DFT results

Ga3BP3Sb [Pmm2], Si substituting for P (site 3 of 3), 1 in 12 by DFT-LDA -> density of states within about 0.4 eV of the Fermi energy 0.084 states/eV per atom
fluorite-type LuH2 [Fm-3m], (1 1 0) surface, t_film = 7.1 Å by MACE-MPA-0 (machine-learned potential) -> surface energy γ 1.1 J/m2